- Hf (hafnium) in No. 194, Bi diffusion by exchange with a vacancy, Hf-site substitutional–vacancy pair, vacancy also on the Hf site: DFT (r2SCAN) local magnetic moment on Bi in the most stable configuration 0 Bohr magnetons, relaxation volume in the lowest-energy state -6.3 Å3, minimum Bi-Hf distance in the ground state 3.10 angstrom
- zb-ZnO:Ca with Ca on 41.7% of cation sites, unstressed, disorder represented by a single Zn<sub>28</sub>Ca<sub>20</sub>O<sub>48</sub> quasirandom cell: HSE06 on r2SCAN+rVV10 geometries (remark: this method missed its lab check) theoretical VBM–CBM gap (counting any defect levels) 3.49 eV